Calculated properties

crystal, space group, method, energy of formation [eV per atom]
SnPdSm, Pnma, DFT-r2SCAN, -0.99